When ordered Ge0.5Si1.5C3 (space group R3m, No. 160) (under 4 GPa pressure) is calculated with rev-vdW-DF2, the cell parameter a is 2.796 Å, the cell parameter along the c axis is 43.50 Å, the ρ is 3.873 g cm⁻³, the average nearest-neighbour interatomic distance is 1.736 Å, the minimum distance from Si to its nearest neighbors is 1.807 Å and the maximum first-shell bond length around silicon is 2.369 Å.
We ran PBEsol on MnAu (space group C2/m, No. 12) and found that its cell parameter a is 4.837 Å, its length of lattice vector b is 2.933 Å, its cell parameter along the c axis is 4.687 Å, its ρ is 13.40 g cm⁻³, its average nearest-neighbour interatomic distance is 2.728 Å and its β angle of the conventional unit cell is 110.1 degrees.
We ran PBE on Hf9V3WAs (space group P63/mmc, No. 194) and found that its cell parameter a is 8.618 Å and its cell parameter along the c axis is 8.595 Å.
When Na6CO (space group P-6m2, No. 187) is calculated with PBE, the cell parameter a is 4.638 Å, the cell parameter along the c axis is 7.930 Å, the ρ is 1.865 g cm⁻³ and the average nearest-neighbour interatomic distance is 2.543 Å.
We ran PBEsol on V4P2O (space group P-6m2, No. 187) and found that its cell parameter a is 3.513 Å, its cell parameter along the c axis is 8.392 Å, its ρ is 5.215 g cm⁻³ and its average nearest-neighbour interatomic distance is 2.092 Å.
We ran PBEsol on gallium(III) selenide (space group R-3c, No. 167) (under 2 GPa pressure) and found that its cell parameter a is 6.434 Å, its cell parameter along the c axis is 17.35 Å, its ρ is 6.028 g cm⁻³, its average nearest-neighbour interatomic distance is 2.504 Å, its minimum distance from Ga to its nearest neighbors is 2.504 Å and its maximum first-shell bond length around gallium is 2.648 Å.
When TiMoN2 (space group R-3m, No. 166) is calculated with PBE, the cell parameter a is 3.008 Å, the cell parameter along the c axis is 15.08 Å, the ρ is 7.240 g cm⁻³ and the average nearest-neighbour interatomic distance is 2.123 Å.
When Ru11Pt (space group Pmm2) (+1.5% uniaxial strain along [100]) is calculated with r2SCAN, the cell parameter a is 2.749 Å, the length of lattice vector b is 12.82 Å, the cell parameter along the c axis is 4.676 Å, the ρ is 13.17 g cm⁻³, the average nearest-neighbour interatomic distance is 2.626 Å and the minimum distance from Pt to its nearest neighbors is 2.683 Å.